First-principles data

Formula & Space group & System & Method & Remark & Result \\
\hline
Zn2PBr & - & isolated sheet, uniaxial Δa/a0 = -1.5%, with a the shortest lattice vector & revPBE+SOC & doubtful & IP 4.00 eV \\
SnSi2O6 & C2, no. 5 & - & rigid-ion Morse (force field) & - & Voigt–Reuss–Hill shear modulus 14.34 GPa; Young's modulus E in the Hill approximation 35.33 GPa \\
CaSe2 & I4/mmm, no. 139 & +3% uniaxial strain parallel to [001] & rVV10 & - & lowest optical phonon frequency at Γ (imaginary shown as negative) 30.94 cm^-1 \\
InBSb2 & P-4m2, no. 115 & +2% isotropic strain within the (100) plane & PBE+D4 & - & average volume per atom 26.4 A^3/atom \\